formula  space group  method  remark  lowest optical phonon at the zone centre (negative if imaginary) [cm⁻¹]
cubic OsLaRa2O6  Fm-3m  GGA-PBEsol  not the ground state  39.58